DFT results

Crystal  Space group  Case  Theory  Remark  Result
InAlO3  Pm-3m  -  DFT (PBE)  -  density of states N(E) averaged over approximately EF ± 0.2 eV 0.268 states/eV per atom; Voigt–Reuss–Hill shear modulus 80.76 GPa; polycrystalline Young's modulus (Hill) 210.3 GPa; elastic stiffness constant C11 262.1 GPa; elastic stiffness constant C12 134.9 GPa; elastic stiffness constant C44 94.76 GPa
GeSeSnTe  P4mm  -  optB88-vdW  doubtful  me* 0.25 m_0
CaSn2ZnO4  I4mm  +2% biaxial strain in the (001) plane  HSE06@PBE  -  calculated minimum direct band gap 2.302 eV
C2PbSi  P3m1  -  MACE-MPA-0 (machine-learned potential)  -  atomic volume 14.5 Å³ per atom
Cl3CsTl  Fm-3m  ε_[110] = +1%, uniaxial  rSCAN  -  E_strain 0.080 meV/atom; σ_uniaxial (tensile > 0) 0.101 GPa
BaO6PbTi2  Imm2  -0.5% equibiaxial strain in (001)  DFT (PBE)  -  calculated minimum direct band gap 2.569 eV
HfSe8TiZr2  I-42m  -  MACE-MPA-0 (machine-learned potential)  without LO-TO splitting  ω_max(Γ) 239 cm-1
Ti4Nb4C5  Cm  +3.6% biaxial strain in the (001) plane  DFT (r2SCAN)  -  calculated electronic band gap 0.00 eV
NiTiZn2  Fm-3m  -  DFT (r2SCAN)  -  atomic volume 13.2 Å³ per atom
CuAu-ordered GaInSb2  -  -  DFT (PBE)  -  bulk modulus 40 GPa
Cu4ClI3  Cm  at 2 GPa  vdW-DF  -  orientationally averaged effective hole mass (harmonic average) 0.715 m_0
AlNi2Ti  Fm-3m  -  DFT (PBEsol)  -  density of states N(E) averaged over approximately EF ± 0.2 eV 0.855 states/eV per atom; average band velocity magnitude at EF 3.068 10⁵ m/s
Mo4SSe7  P3m1  biaxially strained by +1.6% in the (0001) plane, cell otherwise fixed  GFN1-xTB (tight binding)  doubtful: it relaxed to a cell whose proportions differ from the given one's by over 8%  calculated minimum direct band gap 0.530 eV
CrS8Sn2W  -  2D form, in-plane strain: +4.5%, biaxial  DFT (r2SCAN)  -  calculated electronic band gap 0.00 eV
Mo2W  P-3m1  -0.5% equibiaxial strain in (0001)  LDA+SOC  -  density of states N(E) averaged over approximately EF ± 0.2 eV 0.574 states/eV per atom; average band velocity magnitude at EF 7.329 10⁵ m/s
Ba2O6TiZr  P4/mmm  at 8 GPa  rev-vdW-DF2  -  atomic volume 13.5 Å³ per atom